Simulation summary

With optB88-vdW, we obtain for ordered GeSe₀.₅Te₀.₅ (space group Pmc2₁, No. 26) a conduction-band effective mass of 0.24 m₀.

Calculations on a (110)-oriented TiVSi₄ surface (space group F222, No. 22) (6.1 Å thin film) with PBEsol yield a density of states within about 0.2 eV of the Fermi energy of 0.876 states/eV per atom.

Calculations on a (101)-oriented YCo₂B₂ surface (space group I4/mmm, No. 139) (13.3 Å thin film) with PET-OMat-S (machine-learned potential) yield an E_surf of 2.39 J/m².

With SevenNet-0+D3(BJ) (machine-learned potential), we obtain for the (110) surface of rock-salt CsF (space group Fm-3m) (10.5 Å film) an E_surf of 0.39 J/m².

Calculations on an atomically thin sheet of TiWS₂Se₂ with PBE yield a length of lattice vector a of 3.309 Å, a b-axis length of 5.828 Å, an average nearest-neighbor distance ⟨d_NN⟩ of 2.462 Å, a thickness between the outermost atoms of 3.273 Å and a mean Ti–neighbor distance (6 nearest neighbors) of 2.498 Å.

Calculations on a (112̄0)-oriented AlN surface (7.8 Å thin film) with PBE yield an E_surf of 2.23 J/m².

Calculations on Li substituting for Au in LaAu (space group Cmcm) (under -0.5% of biaxial strain in the (001) plane, 1 in 12) with PET-MAD-S 1.6 (machine-learned potential) yield an energy of substitution of 1.69 eV.

Calculations on the (001) surface of monoclinic ZrO2 (space group P21/c) (7.8 Å film) with PBEsol yield an IP of 7.17 eV.

Calculations on a (110)-oriented 3C-SiC surface (space group F4̄3m, No. 216) (H-terminated 9.2 Å slab) with PBE0@PBE yield an EA of 2.42 eV.

Calculations on CaLa₃In₄ (space group I4mm, No. 107) with PET-OMat-S (machine-learned potential) yield a bulk modulus K of 43 GPa.

Calculations on a (110)-oriented B1 KH surface (4.0 Å thin film) with vdW-DF-C09 yield an IP of 3.22 eV.

Calculations on V(Cl)⁰ in rock-salt LiCl (space group Fm3̄m, No. 225) (cell size N_atoms = 32) with PBEsol+D3(BJ) yield a net μ_spin per cell of 1 μB and a largest local magnetic moment (spin contribution) of 0.023 μB.

Calculations on RbNaBeF₄ (space group P6₃, No. 173) with PBEsol yield a relative permittivity ε_r (electronic contribution, averaged over directions) of 1.833, a direction-averaged n(0) of 1.354 and a linear birefringence (e-ray index minus o-ray index) of 0.008.

Calculations on a sheet of AlOF (space group Pmmn) (1 layer) with PBE+D3(BJ) yield a cleaving energy of 0.29 J/m².

With PET-OMat-S (machine-learned potential), we obtain for GeSi₂ (space group P3m1, No. 156) an enthalpy of formation of 0.02 eV per atom.

With PET-OMAD-S (machine-learned potential), we obtain for the (010) surface of TaNb2P3 (space group Cc) (21.1 Å film) an E_surf of 2.49 J/m².

Calculations on NbPt2Si3 (space group Pmc21) with PBEsol yield a density of states within about 0.4 eV of the Fermi energy of 0.306 states/eV per atom.

With rSCAN, we obtain for the (11-20) surface of Sc3C2F (space group P-3m1) (5.0 Å film) a calculated minimum direct band gap of 0.470 eV.

Calculations on F(O) in cubic Ag₂O (substitution level 1/8) with PBEsol yield a length of lattice vector a of 4.763 Å, an average nearest-neighbor distance at the 4-coordinate dopant site of 2.200 Å and a relative variation of the volume per atom of 3.023 %.

With PW91, we obtain for a (112̄0)-oriented Ga₂S₃ surface (space group R3̄c, No. 167) (12.4 Å thin film) an EA of 5.33 eV.

With WC, we obtain for V(Co)⁰ (site 2 of 2) in LiCo₃O₆ (space group C2/m, No. 12) (cell size N_atoms = 30) a net μ_spin per cell of 9 μB and a largest local magnetic moment (spin contribution) of 0.805 μB.

With r2SCAN, we obtain for the (010) surface of Pd2GeSi (space group P21/m) (7.0 Å film) (remark: doubtful: it includes the strain energy of another functional's geometry) an E_surf of 1.33 J/m².

Calculations on V(In)⁰ in CdInGaO₄ (space group Imma, No. 74) (28-atom cell, μ_i = μ_i(pure element)) with PBE yield a formation energy E_f of 7.98 eV.

With PET-OMat-S (machine-learned potential), we obtain for a (100)-oriented PdNi₃ surface (space group Pmmn, No. 59) (6.2 Å thin film) an E_surf of 1.71 J/m².